When the (010) surface of antipolar orthorhombic (Pbca) HfO2 (long axis a, with water at a chemical potential of -1.0 eV from a free molecule's energy at 0 K, lowest termination found) is calculated with r2SCAN+rVV10 (remark: not checked against measurements), the water coverage is 4.0 H2O per nm².

We ran transition-state theory on rev-vdW-DF2//r2SCAN+rVV10 on tricarbonyl(cycloheptatriene)molybdenum adsorbed on a full inhibitor layer of trimethoxy(propyl)silane (bound by Si(nPr)(OMe)3 + H* → SiC5H13O2* + CH4O; 2.8 per nm²), less one molecule per cell, on a-SiO2 with an OH site density of 4.1 sites/nm² (supercell area 1.45 nm², p_gas = 10 Pa) (remark: not checked against measurements; one patch of a glass that a learned potential made; the slab has a lower form; with estimated vibrations) and found that its log10 θeq of the intact molecule at 250 °C, neglecting reactions is -6.5.

We ran rev-vdW-DF2 on the band of the antisymmetric Mo-Cl stretch of Cl bonded to Mo (the lower in wavenumber of 2 such; one mode per cell) at the reacting site after the step Si-H* + MoCl5 → Si-MoCl4* + HCl on H-terminated Si(100)-(2×1) (one H per dimer atom) (supercell cross-section 1.2 nm²) (remark: the product may have lower forms) and found that its average length of the stretching bonds is 2.324 Å.

We ran transition-state theory on r2SCAN+rVV10 on the reaction Mo(NtBu)2(NMe2)2 → Mo(NtBu)2(NMe2)* + NMe2* (Mo(NtBu)2(NMe2)2 = bis(tert-butylimido)bis(dimethylamido)molybdenum) at a full inhibitor layer of pyridine (bound by pyridine → C5H4N* + ½ H2; 4.6 per nm²) on clean molybdenum (110) surface (supercell area 1.54 nm², p_gas = 10 Pa) (remark: not checked against measurements; from a constrained structure, not a true saddle; with estimated vibrations) and found that its activation energy of the reaction from the adsorbed state, from the local Arrhenius slope at 250 °C is 4.41 eV, its log10 of the pre-exponential factor for the reaction from the adsorbed state in s⁻¹ at 250 °C is 8.5, its base-10 logarithm of the unimolecular rate constant from the adsorbed state in s⁻¹ at 250 °C is -34.0 and its lg of the reactive collision probability at the surface at 250 °C is -47.2.

We ran B2GP-PLYP-D3(BJ)//ωB97X-D3(BJ) on the Cl⁻ + TaClBr2⁺ ion-pair channel of gas-phase TaCl2Br2 under electron impact (remark: not checked against measurements) and found that its reaction threshold energy from thermochemistry at 0 K is 8.24 eV.

When the solution-phase oxidation by ClO⁻ of the Si–Si linkage in Si(SiH3)F2–SiH3 (a cluster mimicking silicon, with water as solvent) (reactants plus 3 explicit H2O, etchant conc. 1 M, multistep oxidative route) is calculated with ωB97M-V/C-PCM//B3LYP-D4 (remark: this method missed its lab check; rough, as its top isn't a saddle), the activation free energy at 25 °C (largest rise from the reactants or any earlier minimum, on or off the pathway) is 45.2 kJ mol⁻¹ and the log10 of the per-bond transition state theory rate in s⁻¹ at 25 °C in 1 M etchant is 4.9.

We ran scalar-relativistic r2SCAN on an isolated neutral S–Hg atom pair (interaction energy as a fraction of the bare internuclear repulsion, lowest state identified) (remark: not checked against measurements) and found that its screening function φ(0.7 Å) is 0.0233, its screening function φ(0.8 Å) is 0.0161, its screening function φ(0.9 Å) is 0.0110, its screening function φ(1 Å) is 0.00761, its screening function φ(1.1 Å) is 0.00531 and its screening function φ(1.2 Å) is 0.00372.

We ran B2GP-PLYP-D3(BJ)//ωB97X-D3(BJ) on dissociative electron capture by gaseous RuOF4 to give RuF4⁻ and atomic oxygen (remark: not checked against measurements) and found that its reaction threshold energy from thermochemistry at 0 K is -0.49 eV.

When the gas-phase silylation CuI + Si2H6 → Cu(SiH3) + SiH3I is calculated with ωB97M-V//ωB97X-D3(BJ) (remark: not checked against measurements), the enthalpy change from reactants to products at 298 K is 27.6 kJ mol⁻¹, the ΔrG(100 °C, 1 bar) is 25.1 kJ mol⁻¹, the ΔrG(200 °C, 1 bar) is 24.5 kJ mol⁻¹, the ΔrG(300 °C, 1 bar) is 23.9 kJ mol⁻¹ and the ΔrG(400 °C, 1 bar) is 23.5 kJ mol⁻¹.

We ran DFT-r2SCAN on N on O's site next to interstitial H in hexagonal La2O3 [P-3m1] (charge 0, at a 6-fold site of O, C3v symmetry, atom: the defect's H, with 1 N and 3 La as neighbours) and found that its H···O distance to the nearest acceptor that the N–H bond points toward is 2.55 Å, its nitrogen–oxygen distance from the donor to the closest acceptor that its N–H bond points towards is 3.17 Å and its ∠N–H···O (nearest acceptor faced by N–H) is 119 degrees.

We ran r2SCAN + T-matrix and Boltzmann transport on a hydrogen atom occupying a nitrogen lattice site (HN) in wurtzite InN [P6_3mc] (1×10²⁰ cm⁻³ of defects in the +2 charge state, neglecting phonon-carrier scattering) (remark: this method missed its lab check on dopants that give free carriers; rough, as an atom is too loosely held to be harmonic) and found that its average defect scattering rate of 0.5 THz phonons from mass contrast alone is 0.00025 ns⁻¹, its average defect scattering rate of 1 THz phonons from mass contrast alone is 0.0039 ns⁻¹, its average defect scattering rate of 1.5 THz phonons from mass contrast alone is 0.019 ns⁻¹, its average defect scattering rate of 2 THz phonons from mass contrast alone is 0.059 ns⁻¹, its average defect scattering rate of 3 THz phonons from mass contrast alone is 0.40 ns⁻¹ and its average defect scattering rate of 4 THz phonons from mass contrast alone is 0.30 ns⁻¹.

When aqueous [Cd(NH2OH)(H2O)5]²⁺ (octahedral, singlet, ligand bound by 1 amine N, protonated at O on N; ligand, in any protonation state: hydroxylamine) is calculated with B3LYP-D4/C-PCM with no outer waters, the Cd–N coordination bond length for the ligand's amine group is 2.337 Å, the shortest cadmium–water bond length is 2.334 Å and the longest Cd–water bond distance is 2.371 Å.

When oxygen at an interstitial site (O_i) in hexagonal Hf [P6_3/mmc] (most favorable position, O 6-fold coordinated by Hf) is calculated with DFT-r2SCAN, the minimum O-Hf distance is 2.24 Å and the separation of the oxygen atom from the closest ideal O-neighboring hafnium lattice site is 2.23 Å.

We ran HSE06 on r2SCAN geometries on an O atom (bonded to 1 In and 2 Zn; 2.84 Å from the defect) at interstitial H (charge -1; as H on metal; nearest metals Zn at 1.7 Å, In at 1.9 Å, In at 3.4 Å, Zn at 3.5 Å and Ga at 3.5 Å) in low-density amorphous InGaZnO4 (4.75 g/cm³) (remark: such values missed their lab check; a learned potential made the glass; usually not the lowest form at this charge; includes a lasting rearrangement of the glass) and found that its nuclear quadrupole coupling constant C_Q of ¹⁷O is 4.45 MHz.

When zincblende AlN with 16.7% Er cation substitution (cell and ions relaxed to zero stress, single Al40Er8N48 SQS cell) is calculated with r2SCAN+rVV10, the cell volume per cation is 22.79 Å3.

When orthorhombic YCoC2 [Amm2] (crystal structure from r²SCAN, cell edges a, b, c in order of increasing length) is calculated with DFT-r2SCAN, the ballistic-limit conductance per cross-sectional area, current crossing the (001) plane is 0.221 ×10¹⁵ S/m², the ballistic-limit conductance per cross-sectional area, current crossing the (100) plane is 0.317 ×10¹⁵ S/m², the ballistic-limit conductance per cross-sectional area, current crossing the (010) plane is 0.229 ×10¹⁵ S/m², the ballistic-limit conductance per cross-sectional area, current crossing the (110) plane is 0.290 ×10¹⁵ S/m², the ballistic-limit conductance per cross-sectional area, current crossing the (101) plane is 0.300 ×10¹⁵ S/m² and the ballistic-limit conductance per cross-sectional area, current crossing the (011) plane is 0.254 ×10¹⁵ S/m².

We ran DFT-PBEsol on the band of the bend of NH bonded to two Si (the highest in wavenumber of 4 such; one mode per cell) at the reacting site before the step N-HfCl3* + NH3 → N-HfCl2(NH2)* + HCl (earlier: HfCl4 binds at N-H and loses Cl as HCl) on (0001) face of beta-Si3N4 carrying 6.0 NH2 sites and 6.0 NH sites per nm² (supercell cross-section 1.5 nm²) (remark: such values missed their lab check in r2SCAN+rVV10) and found that its harmonic vibrational wavenumber ν̃ is 1187 1/cm.

We ran PBEsol on HSE06 geometries on interstitial H (charge +1; 0.7 Å into the Si from the Si/SiO2 interface at the channel's upper face; nearest its centre are H at 0.0 Å, Si at 1.6 Å and Si at 1.7 Å) in a stack of HfO2/SiO2 on Si(001) (remark: atoms' shifts narrowly missed their lab check; one small model of the interface) and found that its change in Si 2p binding energy on introducing the defect (initial-state model, 2-atom average for the lower-valued of 2 kinds of site 4.2 Å from the defect centre) is 0.28 eV and its initial-state contribution to the defect-induced Si 2p binding-energy shift ΔEB of an individual atom 4.2 Å from the defect center (algebraically higher of 2 distinct shifts at that distance) is 0.33 eV.

We ran r2SCAN+rVV10 on polar orthorhombic (Pca2_1) Hf0.5Zr0.5O2, Y on 3.12% of cation sites, Gd on 3.12% of cation sites, compensating O vacancies on 1.56% of O sites (unstressed, one Hf15Zr15YGdO63 special quasi-random structure, single-domain, long axis labelled 1, positive 3 along the polarization relative to the fluorite parent phase) (remark: not checked against measurements) and found that its stiffness coefficient C44 is 87 GPa, its stiffness coefficient C55 is 83 GPa and its stiffness coefficient C66 is 118 GPa.

When a polar o-phase (Pca21) Hf0.5Zr0.5O2 (011) film with 6 layers of metal ions and vacuum on both sides (c as the polar axis, Hf and Zr alternating plane by plane, 37 Å² slab cell with 1 × (F replacing O on its negative face plus F⁻ added on its positive face)) is calculated with r2SCAN on r2SCAN+rVV10 geometries (remark: not checked against measurements), the surface energy (mean of both faces, relative to the crystal and free HF and H2O at 0 K) is 1.0 J/m², the E_rel w.r.t. bulk monoclinic P21/c, HF(g) and H2O(g) at 0 K is 431.6 meV per cation, the relative energy of the parent bulk polymorph, referenced to bulk monoclinic P21/c is 54.6 meV per cation, the reaction energy ΔEr of the bare film with HF, releasing H2O, per pair of charges placed on the faces (negative if exothermic) is -4.176 eV and the vacuum level difference between the polar faces (positive minus negative) is 1.90 eV.

When the gas-phase reaction WOF2 → WF2 + O is calculated with ωB97M-V//PBE0-D3(BJ) (remark: not checked against measurements; unsure, as CCSD(T) disagrees; spin-orbit coupling is treated only roughly; a ground state's spin is unsure), the molar enthalpy of reaction at 298 K is 707.3 kJ mol⁻¹.

We ran PBE0-D3(BJ)/SMD//B3LYP-D4 on the aqueous cleavage of the Si-N bond of Si(NHSiH3)F2-NHSiH3 (a cluster model of silicon nitride) by water (3 further explicit waters, in pure water, associative path) (remark: this method missed its lab check; in ωB97M-V/SMD it lies below a neighboring minimum, so is no barrier from that side) and found that its Gibbs free energy change from the isolated reactants to the second transition state (hydrogen transfer) at 25 °C is 29.3 kJ mol⁻¹ and its Gibbs free energy of TS3 (H transfer) relative to the separated reactants at 25 °C is 26.7 kJ mol⁻¹.

We ran r2SCAN-D4//ωB97X-D3(BJ) on the homogeneous gas reaction in which IrH(CO)3 oxidatively adds H2O to afford IrH2(OH)(CO)3 (remark: the same calculation in ωB97M-V missed its lab check on transition metals' reaction enthalpies) and found that its enthalpy change from reactants to products at 298 K is 3.2 kJ mol⁻¹.

We ran DFT-r2SCAN on H interstitial in amorphous In-Ga-Zn-O (In:Ga:Zn = 2:1:2) (Fermi level at the conduction band edge, relative to ½H2) (remark: a learned potential made the glass; the activation energy is too high, to judge by measurements) and found that its standard deviation among samples of the sum E_f(most stable site) + long-range Em, charge +1 is 0.12 eV.